Calculated properties

| Compound | Space group | Theory | Remark | Result |
|---|---|---|---|---|
| Mg4Si3GeN8 | P1 | DFT-LDA | - | hole mass (harmonic mean over directions) 1.536 m_e; energy of mixing from MgGeN2 and MgSiN2 in the Pna21 structure 3.250 meV/atom |
| BiSbSe2I2 | Pmc2_1 | DFT-LDA | doubtful | hole mass (harmonic mean over directions) 0.550 m_e |